DFT results

Task: estimate the AM05 result for C15 ScNi2.
Answer: density of states within about 0.4 eV of the Fermi level 0.789 states/eV per atom

Q: What does vdW-DF-cx give for TiMoN2 (P-6m2)?
A: The density of states within about 0.4 eV of the Fermi level is 0.326 states/eV per atom.

Task: estimate the DFT-PBE result for Pd substituting for Au (site 1 of 2) in Au3Cu (P4/mmm) (under +1.5% of biaxial strain in the (001) plane, 1 in 24).
Answer: density of states within about 0.4 eV of the Fermi level 0.287 states/eV per atom

Task: estimate the vdW-DF-C09 result for NbAl (Cmmm).
Answer: density of states within about 0.4 eV of the Fermi level 0.542 states/eV per atom